formula & symmetry & functional & calculated E_gap [eV] & experiment \\
\hline
zinc-blende GaP & F-43m & r2SCAN & 1.91 & band gap 2.25 eV (zincblende, indirect) \\